Simulation summary

1. amorphous Ga-Zn mixed oxide with a molar Ga-to-Zn ratio of 5:1, Ga atom (bonded to 5 O; 3.23 Å from the defect) at an O vacancy with one H 2.2 Å away (charge -1; as H on metal; the missing O was bonded to 2 Ga and 1 Zn; the metals nearest to the vacant site are Ga at 1.4 Å, Ga at 1.6 Å, Zn at 2.4 Å, Ga at 2.7 Å and Zn at 3.1 Å): r2SCAN (remark: not checked against measurements; a learned potential made the glass; metals trap two of the electrons; without the cell's charged background, about 0.2 eV higher per unit of positive charge; with the core hole its sign may differ) initial-state ΔBE(Ga 1s) vs. the Ga mean in the defect-free film -0.46 eV, Ga 1s binding energy shift without final-state effects, relative to the same atom in the absence of the defect -0.16 eV